* α-GeSe (space group #62): rev-vdW-DF2 net magnetization 0.00 μ_B/atom
* 3R-CuFeO2, gap: HSE06, wavelength: 589, thickness: 50: r2SCAN+U with independent particles and HSE06's gap, at long wavelengths independent-particle refractive index in the long-wavelength limit 2.50, Δn(ω→0) in the IPA 0.130
* Fe5Ni7 (space group C2/m): DFT-r2SCAN maximum magnetic moment on an individual atom 3.01 Bohr magnetons, spontaneous magnetization 1.68 T, absolute value of the spin polarization at EF 57 %, E(lowest non-FM order) − E(FM) 65 meV per magnetic atom
* Sc6CN2 (space group #12): r2SCAN with the coupling to phonons γ (r2SCAN) 13.61 mJ/(mol K²)
* Y3InSe6 (space group #36): Boltzmann equation in r2SCAN+rVV10 fractional contribution of intermode tunnelling to κph at T = 300 K from the phonon Boltzmann equation in r2SCAN 9.32 %, κL anisotropy (max/min) at 300 K from the r²SCAN phonon BTE 1.48, lowest directional κL at 300 K (r2SCAN, phonon BTE) 1.68 W/m-K, mean fractional phonon linewidth at T = 300 K from r²SCAN Boltzmann transport calculations 1.47 %, isotropically averaged lattice contribution to the thermal conductivity at 300 K (vdW-corrected r2SCAN) 2.14 W/m-K
* Sn4SbTe3 (space group I4/mmm): DFT-r2SCAN spectral bandwidth of optical hyperbolicity 0.00 eV, CIELAB chroma C*ab 3, L* value 88, colour coordinate a* 2, b* -2, plasma energy (minimum over polarisation directions) 2.89 eV
* O3-NaTiO2 (space group #166): r2SCAN+DMFT at 600 K with no U on the anions, paramagnetic DMFT energy of the lowest plasmon for the most conductive or the average polarisation 1.96 eV
* BaH(OH) (space group #129): DFT-r2SCAN net magnetization 0.00 μ_B/atom
* Fe6Si2B (space group #189): DFT-r2SCAN maximum magnetic moment on an individual atom 2.45 Bohr magnetons, spontaneous magnetization 1.61 T, absolute value of the spin polarization at EF 47 %, E(lowest non-FM order) − E(FM) 61 meV per magnetic atom
* Na4Cu3FeO8 (space group R-3m), temperature: 300, mass of: Fe, mass: 12.0: Boltzmann equation in r2SCAN+U, with Fe's mass set to 12 (remark: without scattering by spins) b-axis lattice thermal conductivity κl at T = 300 K from Boltzmann transport theory in r2SCAN+U, with one element assigned a different mass 14.52 W/m-K, c-axis lattice thermal conductivity at 300 K from the Boltzmann transport equation in r2SCAN+U with the atomic mass of one element modified 9.06 W/m-K
* Ti4NiBi2 (space group #140), gap: HSE06, wavelength: 365, period: 100, width: 30, height: 150: r2SCAN+rVV10, with independent particles optical constant n of the film at a wavelength of 365 nm 2.94, thin-film extinction coefficient (k) at λ = 365 nm 2.60
* In2Ta3S6 (space group R32): DFT-r2SCAN calculated density 6.49 g/cm^3, decomposition energy (negative if stable) 0 meV per atom, cohesive energy of the solid 5.29 eV/atom, total DOS at the Fermi energy 0.24 per eV per atom
* ordered CdSe0.75S0.25 (space group #121): DFT-HSE06 calculated VBM–CBM gap 1.65 eV
* Zr5Ga3 (space group #193): DFT-r2SCAN heat of formation -0.58 eV/atom
* Lu6WO12 (space group #148): DFT-HSE06 calculated VBM–CBM gap 4.50 eV
* Ti5Ru3(110) slab (space group #123): DFT-r2SCAN work function φ 4.39 eV